Calculated properties

Mo$_2$STe$_7$W$_2$ (space group P3m1) / TPSSh / theoretical maximum gap around the Fermi energy 0.583 eV / theoretical E$_{gap}$ (HOMO-LUMO) 0.583 eV
Al$_6$NiRh$_5$ (space group Immm) / LDA / theoretical band-gap energy 0.00 eV
BV (space group Pnma), neutral interstitial N atom, 32-atom simulation cell, V-rich chemical potentials / GGA-PBEsol / defect formation enthalpy ΔH$_f$ 1.91 eV
Ba$_2$S$_3$SeTi(010) surface (space group Immm), 4.9 Å thin film / r²SCAN / ionisation energy 4.71 eV
AgAu$_3$Hg$_4$S$_4$ (space group P$\bar{1}$) / GGA-PBEsol / heat of formation -0.09 eV atom⁻¹
CaIrO4 (space group P21/c), (010) surface, 10.3 Å film / r2SCAN+D3(BJ)-ATM / highest spin moment of any atom 0.798 μB
Ca$_6$GaZn$_5$(010) surface (space group Cmmm), 15.3 Å thin film / GGA-PBEsol / γ$_{surf}$ 0.74 J m-2
Co, (0001) film, ca. 10 Å thick / HSE / magnetic moment per atom 1.84 μB per atom
Br$_3$ClGeRb$_2$ (space group Immm) / rMS-RPBEl (remark: doubtful: it includes the strain energy of another functional's geometry) / heat of formation -1.30 eV atom⁻¹
Ni$_3$Pt$_5$ (space group P4/mmm), Zn substituting for Ni (site 1 of 2), x_Zn = 16.7% / LDA (remark: doubtful) / net spin magnetic moment per cell 3.838 μB
A15 GeMo$_3$, Nb substituting for Ge, 1 of 8 replaced / r²SCAN / cell parameter a 4.957 angstrom / ⟨d⟩ from the doped site to its 12 NNs 2.809 angstrom / relative change in volume per atom 1.352 %
Pb3Cd3S4Se2 (space group Cm), neutral Cd vacancy (next to 4 S), 36-atom cell, from the pure elements / HSE (remark: doubtful: it includes the strain energy of another functional's geometry) / defect formation enthalpy ΔH$_f$ 2.26 eV
Fe$_3$Ni$_5$ (space group Cmmm) / GGA-PBEsol / atomic volume 10.7 Å³/atom
Al$_3$As$_3$InSb(010) surface (space group Cm), 10.4 Å thin film / vdW-DF-cx (remark: doubtful: it includes the strain energy of another functional's geometry) / γ$_{surf}$ 0.76 J m-2
La$_4$Te$_7$ (space group Cmm2) / r²SCAN / density of states N(E) averaged over approximately E$_F$ ± 0.4 eV 0.147 states/eV per atom
CaCuAs (space group P31m), neutral Ca vacancy, 27-atom cell / GGA-PBEsol / theoretical E$_{gap}$ (HOMO-LUMO) 0.000 eV
rhombohedral FHoO(0001) surface, 18.8 Å thin film / GGA-PBEsol / highest spin moment of any atom 3.865 μB
NbNiTa(100) surface (space group Fddd), 6.3 Å thin film / SG4 / electron work function 4.26 eV
Au$_2$Mg$_4$Sn (space group R$\bar{3}$m), neutral Mg vacancy (11-fold site), 28-atom host supercell / r²SCAN / average nearest-neighbor outward relaxation at the defect site -0.142 angstrom / largest displacement of a host atom 1.147 angstrom
GePd$_2$(101) surface (space group I4/mmm), 13.3 Å thin film / GGA-PBEsol / γ$_{surf}$ 1.04 J m-2
Au$_2$BaGaSi(100) surface (space group P4/nmm), 4.5 Å thin film / MACE-MPA-0 (machine-learned potential) / γ$_{surf}$ 0.56 J m-2
Ag$_2$Au$_3$In$_2$(110) surface (space group C2/m), 7.6 Å thin film / GGA-PBEsol / γ$_{surf}$ 0.96 J m-2
I$_{12}$NiSc$_7$ (space group R$\bar{3}$), neutral Sc vacancy (10-fold site), 40-atom supercell, referenced to the pure elements / GGA-PBEsol / defect formation enthalpy ΔH$_f$ 2.19 eV
Ruddlesden-Popper Ba2SnO4 (space group I4/mmm), Rb substituting for Ba, 1 in 10 / GGA-PBEsol / net spin magnetic moment per cell 1 μB / highest spin moment of any atom 0.105 μB
Br$_6$NaTa (space group C2/m), sheet, 1L / vdW-DF-cx / ionisation energy 6.82 eV
CsSnSb (space group C2/m), neutral Sn vacancy, 36-atom cell, from the pure elements / HSE (remark: doubtful: it includes the strain energy of another functional's geometry) / defect formation enthalpy ΔH$_f$ 0.95 eV
Al$_2$As$_3$Ga$_3$P$_2$ (space group Cm), Pb substituting for Al (site 2 of 2), 1 of 6 replaced / LDA (remark: doubtful: it includes the strain energy of another functional's geometry) / energy of substitution 2.36 eV
S$_2$Se$_3$Zn$_5$ (space group Cm), As substituting for Se (site 2 of 3), 1 of 9 replaced / PET-OMat-S+D3(BJ) (machine-learned potential) / energy of substitution 1.93 eV
Fe$_9$Mn$_7$ (space group Pm$\bar{3}$m) / PBEsol+DMFT / largest long-lived d-shell local moment in the paramagnetic state 1.962 μB / maximum equal-time d-shell moment 2.682 μB
Mo$_5$NbTi (space group Fmm2) / HISS / density of states N(E) averaged over approximately E$_F$ ± 0.2 eV 0.598 states/eV per atom
Pd3CuIn2 (space group P4/mmm), (110) surface, 9.2 Å film / BEEF-vdW / electron work function 4.74 eV
Co$_5$GeSi$_4$ (space group P4/m) / r2SCAN+rVV10 / atomic volume 10.7 Å³/atom